Computed values

MACE-MPA-0 (machine-learned potential) predicts that AuSbZr₂O₆ (P4/mmm) has an E_form of -2.08 eV/atom.